Simulation summary

## Ti2MoC2Si [P-6m2, #187], neutral Ti vacancy (V_Ti) (3-fold site), 48-site supercell
r²SCAN results
density of states within about 0.4 eV of the Fermi energy: 0.386 states/eV per atom